Computed values

otherwise H-covered 4H-SiC(0001) with bilayer steps, reaction SiH4(g) → SiH3* + H* (dissociative adsorption) at two neighbouring atoms of a step's edge (bare C and bare C), 2.62 nm² cell by r²SCAN+rVV10 (remark: its electronic state is in doubt) → transition-state interatomic distance of the Si–C bond made in the reaction 4.29 angstrom, transition-state interatomic distance of the H–C bond made in the reaction 1.57 angstrom, R(Si-H) in the transition-state geometry, bond broken 1.63 angstrom, lower-bound estimate of the transition structure's imaginary frequency 904 cm⁻¹